{"formula": "Ba3WO6", "sg": "Fm-3m", "case": "at 10 GPa", "xc": "DFT (r2SCAN)", "mean electron effective mass [m_e]": 0.66}